DFT results

r2SCAN+rVV10//rev-vdW-DF2 predicts that the cleavage of Al(C2H5)3* into Al(C2H5)2* and C2H5* on the aluminum-terminated (001) face of theta-CuAl2 already bearing 4.1 adsorbed C2H5 per square nanometer (slab area 1.46 × 10⁻¹⁴ cm² per cell) (remark: the same calculation in rev-vdW-DF2 missed its lab check on clean surfaces' barriers; the layer rearranges into a higher form than its reference, and a lower one may exist; getting through the layer probably has a higher barrier; it binds differently on the clean surface) has a ΔEa,app (covered − clean), with gas-phase reference states of 0.94 eV.

RPBE//rev-vdW-DF2 predicts that the reaction Ir(MeCp)(chd)* + O* → Ir(cyclo[CH2CHCHCHCHCH])(MeCp)* + OH* on Ir(111) precovered with 5.0 O per nm² (1.61 nm² cell, chd: 1,3-cyclohexadiene) (remark: the clean surface's cell may differ in width) has a ΔEa,app (covered − clean), with gas-phase reference states of 0.13 eV.

optB88-vdW//rev-vdW-DF2 gives the reaction Ru(CH2CHCHCH2)(PhEt)* → Ru(CH2CHCHCH)(PhEt)* + H* on Ru(0001) precovered with 0.6 PhEt per nm² (1.59 nm² cell, PhEt: ethylbenzene) (remark: the same calculation in rev-vdW-DF2 missed its lab check on clean surfaces' barriers; it binds differently on the clean surface) a ΔEa,app (covered − clean), with gas-phase reference states of 0.28 eV.

optB88-vdW//rev-vdW-DF2 predicts that the reaction NH3* → NH2* + H* on Mo(110) precovered with 1.1 C6H6 per nm² (1.75 nm² cell) (remark: the same calculation in rev-vdW-DF2 missed its lab check on clean surfaces' barriers; the clean surface's cell may differ in width) has a ΔEa,app (covered − clean), with gas-phase reference states of 0.10 eV.

RPBE//rev-vdW-DF2 predicts that the reaction SiClF* → SiCl* + F* on Si-terminated C54-TiSi2(111) precovered with 17.6 Si per nm² (1.36 nm² cell) (remark: the layer has a lower arrangement that the search missed; the surface itself rearranges; the layer rearranges into a lower form than its reference; the search may have missed a lower arrangement of the layer) has a ΔEa,app (covered − clean), with gas-phase reference states of -0.66 eV.

r2SCAN+rVV10//rev-vdW-DF2 predicts that the reaction RhCp(CO)2* → Rh(CO)2* + (Cp)* on Rh(111) precovered with 5.7 NH per nm² (slab area 1.57 × 10⁻¹⁴ cm² per cell) (remark: the same calculation in rev-vdW-DF2 missed its lab check on clean surfaces' barriers; the barrier may be too high, as the path starts above the reactants' lowest state; DFT didn't follow the whole path; the slab's lower magnetic state isn't used; the clean surface's value is doubtful; it binds differently on the clean surface) has a ΔEa,app (covered − clean), with gas-phase reference states of 1.28 eV.

rev-vdW-DF2 gives the reaction Ni(CO)4* → Ni(CO)3* + CO* on Al/Ni-terminated NiAl(110) precovered with 6.4 CO per nm² (slab area 0.94 × 10⁻¹⁴ cm² per cell) (remark: this method missed its lab check on clean surfaces' barriers; it binds differently on the clean surface) a ΔEa,app (covered − clean), with gas-phase reference states of 0.40 eV.